First-principles data

crystal, space group, method, modulus of rigidity [GPa], Young modulus [GPa], experimental value
N5ScTi4, #71, r2SCAN meta-GGA, 195, 473, -
half-Heusler ZrNiSn, F-43m, r2SCAN meta-GGA, 81, 202, "shear modulus 85 GPa (half-Heusler, isotropic polycrystal, printed as c44, RUS), Young's modulus 214 GPa (half-Heusler, polycrystal, RUS)"
barium pyrovanadate (Ba2V2O7), #2, r2SCAN+U, 21, 56, -
Ca2O12Si4Zr, #11, r2SCAN meta-GGA, 48, 123, -
As4Ca3U, #139, r2SCAN+rVV10, 35, 89, -
Pt2In3, P-3m1, r2SCAN meta-GGA, 47, 126, -
Mn5Co6Ge, Immm, r2SCAN meta-GGA, 121, 305, -
potassium pentafluorotellurate (KTeF5), #57, r2SCAN meta-GGA, 9, 23, -